| Compound | Space group | System | Method | Remark | Result |
|---|---|---|---|---|---|
| gaseous Nb(NtBu)(OH)⁺ | - | doublet, cation of: (tert-butylimido)(hydroxo)niobium | ωB97X-D3(BJ) | - | distance between the niobium and nitrogen atoms 1.701 angstrom; distance between the niobium and oxygen atoms 1.840 angstrom; ∠N–Nb–O 106 deg |
| NbAs | I4_1md | isolated 0.59 nm thick (001) slab, asymmetric slab of 4 atomic layers, ordered H adlayer (8.3 atoms/nm²) on the Nb-terminated top surface | RPBE on rescaled r2SCAN geometries | functionals differ widely on its moments | largest local magnetic moment on any atom 0.39 Bohr magnetons; min. on-site moment μ_min (negative if antiparallel to μ_max) -0.01 Bohr magnetons; sum of local magnetic moments per 5-atom cell 0.42 Bohr magnetons |
| PH3/m-ZrO2(-111) (clean surface) | - | not dissociated, surface concentration 0.75E14 cm-2 | r2SCAN+rVV10 | not checked against measurements | Ead (negative values indicate attraction to the surface) -0.70 eV |
| α-quartz SiO2 | - | F–F defect pair (F_i–F_i), defect charge -1, electron spin 1/2, point symmetry ~C1 | PBEsol on HSE06 geometries | this charge is never the stable one; HSE06, which gave the structure, may spread the hole too far | combined contribution of all fluorine atoms to the net spin magnetisation 0.03 electrons; combined contribution of all oxygen atoms to the net spin magnetisation 0.96 electrons; combined contribution of all silicon atoms to the net spin magnetisation 0.00 electrons |
| gas-phase reaction SiCl3(NMe2) → SiHCl3 + MeN=CH2 | - | - | PBE0-D3(BJ) | not checked against measurements | ΔH_rxn at 298 K 176.6 kJ mol⁻¹; reaction entropy at 298 K and 1 bar 162 J/(mol K) |
| H⁻ + SiClBrI dissociation channel of isolated SiHClBrI⁻ | - | - | ωB97M-V//ωB97X-D3(BJ) | not checked against measurements | E_diss at 0 K 4.05 eV |
| Pd5La | P6/mmm | r2SCAN lattice parameters and atomic positions | DFT-HSE06 | - | (ρ₀λ)_a, constant mean free path 14.4 ×10⁻¹⁶ Ω m²; ρ₀λ product along c (constant mean free path approximation) 10.1 ×10⁻¹⁶ Ω m²; ρ·λ (constant-MFP model, with ρ taken as 3/Tr σ) 12.6 ×10⁻¹⁶ Ω m² |
| SiC | F-43m | C PKA, PKA bonded to 4 Si, 184-atom supercell, 0 K, recoil along [-0.08 -1 -0.75], 33° from the direction to a bonded neighbor, impact parameter 0.5 Å relative to the C atom 3.0 Å ahead | r2SCAN molecular dynamics | - | largest single-atom E_kin excluding the struck atom, following a recoil of 29.7 eV 4.7 eV; largest single-atom E_kin excluding the struck atom, following a recoil of 32.6 eV 5.0 eV; largest single-atom E_kin excluding the struck atom, following a recoil of 35.7 eV 5.7 eV |
| the gas-phase dissociation AlCl2(OEt) → AlCl2 + OEt | - | - | CCSD(T)//ωB97X-D3(BJ) | not checked against measurements; a structure keeps a stray imaginary mode | BDE at 0 K 4.93 eV |
| AlH2F adsorbed on the (110) facet of Al3Ta with Al as the terminating layer | - | - | rev-vdW-DF2 | - | minimum Al-Al bond length between adsorbate and surface 2.69 angstrom; d_min(Al–Ta), adsorbate Al to surface Ta 2.78 angstrom; d_min(F–Al), adsorbate F to surface Al 1.90 angstrom; d_min(H–Al), adsorbate H to surface Al 1.76 angstrom; d_Al–F of the adsorbed species 1.86 angstrom; maximum Al-H bond length within the adsorbate 1.80 angstrom |
| an isolated pair of neutral K and Ba atoms | - | lowest electronic state found, head-on collision, by centre-of-mass energy | scalar-relativistic r2SCAN | not checked against measurements | minimum interatomic separation R_min in a collision at 1 eV 2.738 angstrom; minimum interatomic separation R_min in a collision at 3 eV 2.326 angstrom; minimum interatomic separation R_min in a collision at 10 eV 1.914 angstrom; minimum interatomic separation R_min in a collision at 30 eV 1.548 angstrom; minimum interatomic separation R_min in a collision at 100 eV 1.178 angstrom; minimum interatomic separation R_min in a collision at 300 eV 0.876 angstrom |
| zirconium substituted on the hafnium site at the 180° domain wall on (010) in ferroelectric Pca2_1 HfO2 | - | opposite tetragonal-mode signs in the two domains, no polar-layer offset (locally Pbca), q = 0, defect at nonpolar parent coordinates (0, 0, 0), 53 Å² of DW per defect | HSE06 on r2SCAN+rVV10 geometries | not checked against measurements | domain-wall binding energy of the defect (positive = bound) 0.000 eV; absolute value of the defect energy difference between the two domains 0.001 eV |
| MeOH adsorbed on bare monoclinic HfO2(001) | - | coverage 0.95 per nm², reacted: split into CH3O (on Hf) and H (on O), 1 O-H bond opened | HSE06-D3//r2SCAN+rVV10 | the surface is metastable, as it has a lower form; other products may be lower | adsorption energy with surface reaction, referenced to the gas-phase molecule (exothermic negative) -2.85 eV |
| sapphire (Al2O3) | - | interstitial C atom, total spin moment of 0 μB in the +4 charge state and 1 μB in the +3 charge state, with a metastable structure in the +4 charge state | HISS | the same atoms are lower as another defect; an unsure charge correction; this method missed its lab check | (+4/+3) level relative to the valence band maximum 2.49 eV; (+4/+3) level's depth below the conduction band minimum 6.96 eV |
| Re2Al | I4/mmm | jump of one host Al atom into a neighboring Al vacancy, 4.22 Å jump with fractional vector -1, 1, 0 | r2SCAN + a wind-force scattering model | this method missed its lab check; its sign is often wrong in transition metals | electron-wind coefficient K = Z*_wind ρ for current along the jump (negative for a push along the electron flow) 48 micro-ohm cm |
| amorphous ternary oxide containing gallium and zinc in a mole ratio of 1 to 5 | - | Zn atom (bonded to 3 O and 1 H; to 4 O without the defect; 1.75 Å from the defect) at an O vacancy holding two H (charge 0; as two H on metals; the missing O was bonded to 4 Zn; nearest metals Zn at 1.7 Å, Zn at 1.8 Å, Zn at 2.8 Å, Zn at 2.9 Å and Zn at 3.7 Å) | DFT-r2SCAN | such values missed their lab check; a learned potential made the glass | ⁶⁷Zn quadrupole coupling C_Q (eQV_zz/h) 16.9 MHz; EFG tensor asymmetry 0.66 |
| aqueous cleavage of the Si-O bond of Si(OH)2-O in the ring Si(OH)2O(Si(OH)2O)3 (a cluster model of SiO2) by water (helped by H3PO4) | - | extra explicit waters: 3, etchant: 1 M, mechanism: associative | ωB97M-V/SMD//B3LYP-D4 | this method missed its lab check | electronic part (gas phase) of the Gibbs activation barrier at 25 °C 91.6 kJ mol⁻¹; ΔΔG‡_solv (continuum model, 25 °C) -23.9 kJ mol⁻¹; ΔZPE‡ at 25 °C -0.9 kJ mol⁻¹; thermal enthalpy contribution to the Gibbs free energy of activation at 25 °C -5.9 kJ mol⁻¹; entropic barrier −TΔS‡ at 25 °C 14.6 kJ mol⁻¹ |
| (001)-(2×1) surface of Si, clean away from the reaction site | - | reaction BH2* → BH* + H* (decomposition of an adsorbed fragment; the group's H moves to a surface Si atom that is three or more bonds from its site, and its B atom bonds to a surface Ge atom that is bonded to its site) at the two atoms of one dimer (Ge-BH2 and Ge-H), lateral cell area of 2.36 nm² | transition-state theory on rev-vdW-DF2//r2SCAN+rVV10 | r2SCAN+rVV10 missed its lab check on barriers; a state with two lone dangling bonds may have a lower, spin-polarized form; the surface rearranged as it relaxed | log10 of the rate constant in s⁻¹ at 400 °C 2.7; log10 of the rate constant in s⁻¹ at 600 °C 5.1; log10 of the rate constant in s⁻¹ at 800 °C 6.6; log10 of the rate constant in s⁻¹ at 1000 °C 7.6 |
| La in place of Hf at the 180° domain wall on (100) in polar orthorhombic (Pca21) HfO2 | - | with the tetragonal pattern kept and the polar layers in register, charge -1, defect at (0.5, 0, 0.5) of the non-polar parent's cell, one defect per 51 Å² of wall, wall moving with oxygen staying in its cation tetrahedron | r2SCAN+rVV10 | not checked against measurements; depends on the cell's width | domain-wall propagation barrier in the absence of the defect, at equal wall area 0.308 eV |
| step from cyclo[CCH2CH2CH(O)CHCH2CH2CH]* and O* (initial state) to cyclo[CCH(O)CH2CH2CCHCH2CH2]* and OH* (final state) on the Rh(211) facet | - | - | r2SCAN+rVV10//rev-vdW-DF2 | the same calculation in rev-vdW-DF2 missed its lab check; the slab's lower magnetic state isn't used | activation barrier with respect to the separately adsorbed reactants 1.42 eV |
| InAs | - | Cr substituting for In | r2SCAN+rVV10 | - | dNN(Cr–As) at q = +1 2.44 angstrom; off-centre displacement of the Cr atom at charge +1 0.08 angstrom; dNN(Cr–As) at q = 0 2.46 angstrom; off-centre displacement of the Cr atom at charge 0 0.02 angstrom |
| aqueous conversion of [Zr(C3H2O4)(OH)2(H2O)3] (distorted pentagonal bipyramidal, singlet, ligand bound by 2 carboxyl O) to [Zr(C3H3O4)(OH)3(H2O)2] (octahedral, singlet, ligand bound by 1 carboxyl O, protonated at carboxyl O) | - | balanced by liquid water; ligand, in any protonation state: malonate | LC-ωPBE-D3(BJ)/SMD//B3LYP-D4 with no outer waters | not checked against measurements | standard Gibbs free energy change at 25 °C 8.0 kJ mol⁻¹ |
| Ni adatom defect in free-standing monolayer GaS | - | - | DFT-HSE06 | the defect holds the carrier little better than the perfect sheet does; such values missed their lab check | (+2/+1) level relative to the valence band maximum -0.75 eV; (+2/+1) level's depth below the conduction band minimum 3.99 eV; charge-state transition energy E(+2/+1) on the absolute vacuum scale -7.52 eV |
| Cl2/a-InGaZnO4, clean amorphous surface | - | coverage 0.86 per nm², reacted: split into Cl (on Zn) and Cl (on O and Zn), 1 Cl-Cl bond opened | ωB97M-V//r2SCAN+rVV10 | not checked against measurements; one small patch, and a learned potential made the glass; other products may be lower | adsorption energy with surface reaction, referenced to the gas-phase molecule (exothermic negative) -1.68 eV |
| clean (111) facet of Cu | - | reaction Ru(tmm)(CO)3 → Ru(tmm)(CO)2* + CO* (Ru(tmm)(CO)3 = tricarbonyl(trimethylenemethane)ruthenium) at a full inhibitor layer of acetylacetone (enol) (bound by Hacac → C5H7O2* + ½ H2; 2.7 per nm²), less one molecule per cell,, slab cell with a surface area of 1.48 nm² | r2SCAN+rVV10 | not checked against measurements; the inhibitors move aside, over an unknown barrier | E(adsorbed products) − E(separated reactants) -1.48 eV |
| amorphous ternary oxide containing indium and gallium in a mole ratio of 1 to 2 | - | O atom (neighbours Ga at 1.86 Å (which has 3 O), Ga at 1.89 Å (4 O), Ga at 2.00 Å (4 O); 2.86 Å from the defect) at an O vacancy (charge +1; the missing O was bonded to 1 In and 2 Ga; nearest metals Ga at 1.5 Å, Ga at 2.1 Å, In at 2.2 Å, Ga at 3.4 Å and Ga at 3.4 Å) | LAK on r2SCAN geometries | not checked against measurements; a learned potential made the glass; this form is never the stable one in HSE06 | ¹⁷O isotropic hyperfine coupling constant -38.1 MHz; smallest-magnitude principal value of the ¹⁷O hyperfine tensor -22.9 MHz; intermediate-magnitude ¹⁷O A-tensor principal component -23.7 MHz; principal ¹⁷O hyperfine coupling constant of largest magnitude -67.8 MHz |
| Si3N4 with an overlayer of SiO2 | - | Si atom (bonded to 4 N at 1.68 to 1.82 Å; 3.1 Å from the defect's centre; 6.9 Å into the amorphous Si3N4 from the interface) at an N vacancy (charge -1; 4.6 Å into the amorphous Si3N4 from the interface) in a stack | r2SCAN ΔSCF on HSE06 geometries | atoms' shifts narrowly missed their lab check; one small model of the interface; the frozen core made Si's shifts 12% too large in test molecules | Si 2p core-level shift with respect to the mean binding energy in the interior of a-Si3N4 without the defect -0.05 eV |
| one Mg atom inserted into a silicon-rich a-SiN:H network containing 13% hydrogen | - | charge state 0, averaged over cells | DD-PBE0 on r2SCAN geometries | not checked against measurements; the glass is a bond-switching model; a lower path may be missing | Em (10 Å, from lowest-energy site) 2.99 eV |
| InP | - | interstitial Al atom, +3 charge state, 1 × 10²⁰ defects per cm³, excluding phonon scattering by free carriers | PBEsol (partly with r2SCAN force constants) + T-matrix and Boltzmann transport | the same calculation in r2SCAN missed its lab check on dopants that give free carriers; the defect's scattering is probably a little low | mean defect-induced phonon scattering rate at 0.5 THz 0.020 ns⁻¹; mean defect-induced phonon scattering rate at 1 THz 1.4 ns⁻¹; mean defect-induced phonon scattering rate at 1.5 THz 60 ns⁻¹; mean defect-induced phonon scattering rate at 2 THz 81 ns⁻¹; mean defect-induced phonon scattering rate at 3 THz 110 ns⁻¹ |
| reaction SiF3(OAc)(g) + e⁻ → SiF3(g) + OAc⁻(g) | - | - | r2SCAN-D4//ωB97X-D3(BJ) | not checked against measurements | Eth (thermochemical, 0 K) 2.04 eV |
| thiophene adsorbed on bare θ-TaN(0001), ending in Ta | - | not dissociated, surface concentration 1.12E14 cm-2 | rev-vdW-DF2 | the surface is metastable, as it has a lower form; at best metastable, as a reacted form is lower in r2SCAN+rVV10 | d_min(C_ads-Ta_surf) 2.15 angstrom |
| gaseous B(AsH3)⁺ | - | singlet, cation of: (arsine)boron | ωB97X-D3(BJ) | - | distance between the boron and arsenic atoms 2.327 angstrom |